First-principles data

crystal & symmetry & case & method & Bader charge of B (ground state) [e] \\
\hline
MgO & #225 & B–Sc defect pair (B$_\text{Mg}$–Sc$_\text{Mg}$), charge +2, atom: B with 3 O at 1.40 to 1.41 Å and 3 Mg at 2.43 to 2.44 Å, part of the defect & r2SCAN & 2.33 \\